Computed values

- orthorhombic SrBa3O4 [Cmmm]: LDA ΔE_f -2.9 eV per atom
- rhombohedral TiHfC [R3m]: WC density of states N(E) averaged over approximately E_F ± 0.4 eV 0.469 states/eV per atom
- rock-salt InN [Fm-3m]: r²SCAN Voigt-Reuss-Hill Poisson ratio ν_VRH 0.253, longitudinal sound speed in the polycrystalline material 6.266 km s⁻¹, shear sound speed (polycrystalline) 3.601 km s⁻¹, Debye temperature from elastic constants 511.6 K [lab value: InN (P63mc): Debye temperature = 660 K (298 K)]
- orthorhombic Sc8AsPBi6 [Immm], -1% biaxial strain in the (100) plane: BEEF-vdW V/N 25 Å³/atom
- rhombohedral Zr6CSn [R-3]: HSE density of states N(E) averaged over approximately E_F ± 0.2 eV 0.580 states/eV per atom, VRH shear modulus G 59.31 GPa, aggregate Young's modulus Y (VRH) 151.6 GPa, C11 190.1 GPa, C12 64.50 GPa, C13 76.95 GPa
- tetragonal CdCuAgSiTe4 [I-4]: LDA V/N 28 Å³/atom
- cubic ZnPtVLi [F-43m], on the lattice of LiNbPtZn: r²SCAN bulk modulus K 101 GPa
- C6H18I2N2Pd [C2/m]: GLLB-SC calculated bandgap 2.7 eV
- monoclinic SnSc4SbTe2 [P2/m]: MACE-MPA-0 (machine-learned potential) ΔE_f -1.0 eV per atom
- tetragonal SnCu4Mg3 [I4/mmm]: SOGGA density of states N(E) averaged over approximately E_F ± 0.2 eV 0.250 states/eV per atom
- tetragonal InZrSc2 [P4/mmm]: PET-OMat-S (machine-learned potential) ΔE_f -0.3 eV per atom
- SnCdSeTe, 2D sheet, +2% biaxial strain in its plane: LDA (remark: doubtful) electron affinity (EA) 4.7 eV
- hexagonal SnMgSeTe [P63mc]: LDA calculated min. direct gap 1.048 eV
- cubic YNaTlCsCl6 [F-43m]: GW (G0W0@PBE) calculated min. direct gap 6.618 eV
- monoclinic CuPdCa3 [P21/m]: r²SCAN density of states N(E) averaged over approximately E_F ± 0.2 eV 0.447 states/eV per atom
- L12 CrPd3 [Pm-3m], +1.6% biaxial strain in the (001) plane: GGA-PBEsol density of states N(E) averaged over approximately E_F ± 0.4 eV 1.163 states/eV per atom, maximum site-projected spin moment 3.052 Bohr magnetons, energy relative to the unstrained structure 4.156 meV atom⁻¹, average of the two in-plane principal stresses (tension taken as positive) 2.884 GPa
- Bi2MnAlO6 [P4/mmm]: GGA-PBEsol ΔE_f -1.7 eV per atom
- monoclinic C2H8IN [C2/m], at 4.5 GPa: LDA (remark: doubtful) hole eff. mass (directional harmonic avg.) 1.917 m_e
- monoclinic Al5Rh2Hf [Cm]: GGA-PBEsol V/N 16 Å³/atom
- monoclinic TiK2Br4I2 [C2/m], at 3 GPa: DD-r2SCANH calculated min. direct gap 2.538 eV, median optical excitation energy 6.651 eV
- tetragonal AgPt4Sr2As3 [P-4m2]: GGA-PBEsol calculated bandgap 0.0 eV
- tetragonal Co4EuP3 [P4/mmm]: HSE V/N 14 Å³/atom
- orthorhombic AlGa4As3Sb2 [Imm2], +0.75% biaxial strain in the (100) plane: MS-PBEl calculated min. direct gap 0.258 eV
- cubic Ga5Gd3O12 [Ia-3d]: r²SCAN Voigt-Reuss-Hill Poisson ratio ν_VRH 0.286, longitudinal sound speed in the polycrystalline material 6.383 km s⁻¹, shear sound speed (polycrystalline) 3.494 km s⁻¹, Debye temperature from elastic constants 508.8 K [lab value: Poisson's ratio = 0.28 (garnet, single crystal), longitudinal speed of sound = 6.393 km/s (garnet, single crystal, 298 K, Hill average of single-crystal constants, adiabatic, ultrasonic pulse), transverse speed of sound = 3.529 km/s (garnet, single crystal, 298 K, Hill average of single-crystal constants, adiabatic, ultrasonic pulse), Debye temperature = 515 K (garnet, from elastic constants)]